Calculated properties

## amorphous Si3N4 with 4.3 NH2 and 4.3 NH per nm², reaction C2H3O2* + H* → AcOH at a full inhibitor layer of acetic acid (bound by AcOH + NH2* → C2H3O2* + NH3; 4.3 per nm²), 1.16 nm² cell
transition-state theory on r2SCAN+rVV10 results
remark: this method missed its lab check on layers' densities and losses; a higher saddle may lie on the way; its edge-sharing tetrahedra may be unusually reactive; one patch of a glass that a learned potential made; the saddle may be that of another motion; the slab has a lower form
Arrhenius activation energy for the forward reaction (250 °C): 2.14 eV
logarithmic forward prefactor log10(ν$_{f}$/s⁻¹) at 250 °C: 12.5
decadic logarithm of the rate constant for the forward step in s⁻¹ at 250 °C: -8.0
log10 of the rate constant of the reverse reaction in s⁻¹ at 250 °C: 10.8

## amorphous Al$_{2}$O$_{3}$ with 7.2 OH per 100 Å² of surface, reaction C2H6ClOSi* + H* → C2H7ClOSi at a full inhibitor layer of dichlorodimethylsilane (bound by SiMe2Cl2 + H* → SiC2H6Cl* + HCl; 3.6 per nm²), lateral cell area: 1.11 nm²
transition-state theory on HSE06-D3(BJ)//r2SCAN+rVV10 results
remark: r2SCAN+rVV10 missed its lab check on layers' densities and losses; one patch of a glass that a learned potential made; the slab has a lower form
Arrhenius activation energy for the forward reaction (250 °C): 0.61 eV
decadic logarithm of the rate constant for the forward step in s⁻¹ at 250 °C: 6.9
log10 of the rate constant of the reverse reaction in s⁻¹ at 250 °C: 12.5
Arrhenius activation energy for product desorption into the gas phase at 250 °C: 0.77 eV
decadic logarithm of the rate constant for release of the gaseous product from the surface in s⁻¹ at 250 °C: 11.2

## clean W(110), reaction 2 SiC4H11O3* → SiC4H10O3* + C4H10 + SiH2O3* at a full inhibitor layer of butyltrihydroxysilane (bound by Si(nBu)(OH)3 → SiC4H11O3* + ½ H2; 5.4 per nm²), lateral cell area: 1.48 nm²
transition-state theory on rev-vdW-DF2//r2SCAN+rVV10 results
remark: r2SCAN+rVV10 missed its lab check on layers' densities and losses; other bonds change too
Arrhenius activation energy for the forward reaction (250 °C): 2.13 eV
decadic logarithm of the rate constant for the forward step in s⁻¹ at 250 °C: -6.6

## amorphous HfO2 with 6.7 OH per nm², reaction C6H11O* + H* → C6H12O at a full inhibitor layer of 3-hexyne (bound by hexyne + H* → C6H11*; 2.5 per nm²), 1.19 nm² cell
transition-state theory on optB88-vdW//r2SCAN+rVV10 results
remark: r2SCAN+rVV10 missed its lab check on layers' densities and losses; one patch of a glass that a learned potential made
Arrhenius activation energy for the forward reaction (250 °C): 0.55 eV
decadic logarithm of the rate constant for the forward step in s⁻¹ at 250 °C: 8.2
log10 of the rate constant of the reverse reaction in s⁻¹ at 250 °C: 11.6
Arrhenius activation energy for product desorption into the gas phase at 250 °C: 1.26 eV
decadic logarithm of the rate constant for release of the gaseous product from the surface in s⁻¹ at 250 °C: 5.9

## hydroxylated ZrO$_{2}$(-111) in the monoclinic phase, with 4.5 bridging OH/nm², reaction C4H9O2* + H* → C4H10O2 at a full inhibitor layer of butanal (bound by butanal + H* → C4H9O*; 3.0 per nm²), lateral cell area: 1.33 nm²
transition-state theory on optB88-vdW//r2SCAN+rVV10 results
remark: r2SCAN+rVV10 missed its lab check on layers' densities and losses; the reference surface relaxed to a lower form
Arrhenius activation energy for the forward reaction (250 °C): 0.80 eV
decadic logarithm of the rate constant for the forward step in s⁻¹ at 250 °C: 4.7
log10 of the rate constant of the reverse reaction in s⁻¹ at 250 °C: 11.2
Arrhenius activation energy for product desorption into the gas phase at 250 °C: 1.76 eV
decadic logarithm of the rate constant for release of the gaseous product from the surface in s⁻¹ at 250 °C: 1.8

## amorphous SiO$_{2}$ with 4.1 OH per 100 Å² of surface, reaction C6H15OSi* + H* → C6H16OSi at a full inhibitor layer of butyl(dimethylamino)dimethylsilane (bound by SiMe2(nBu)(NMe2) + H* → SiC6H15* + C2H7N; 2.1 per nm²), lateral cell area: 1.45 nm²
transition-state theory on rev-vdW-DF2//r2SCAN+rVV10 results
remark: r2SCAN+rVV10 missed its lab check on layers' densities and losses; a higher saddle may lie on the way; an unconfirmed saddle; one patch of a glass that a learned potential made; the saddle covers only part of the step; the slab has a lower form; with estimated vibrations
Arrhenius activation energy for the forward reaction (250 °C): 1.88 eV
decadic logarithm of the rate constant for the forward step in s⁻¹ at 250 °C: -4.7
log10 of the rate constant of the reverse reaction in s⁻¹ at 250 °C: 11.0

## clean Ru(0001), reaction C4H9S* → C4H9* + S* at a full inhibitor layer of butanethiol (bound by BuSH → C4H9S* + ½ H2; 5.7 per nm²), lateral cell area: 1.57 nm²
transition-state theory on rev-vdW-DF2//r2SCAN+rVV10 results
remark: r2SCAN+rVV10 missed its lab check on layers' densities and losses
Arrhenius activation energy for the forward reaction (250 °C): 0.65 eV
decadic logarithm of the rate constant for the forward step in s⁻¹ at 250 °C: 6.8
log10 of the site-normalized forward reaction rate in s⁻¹ at 250 °C, treating the reaction as irreversible: 6.8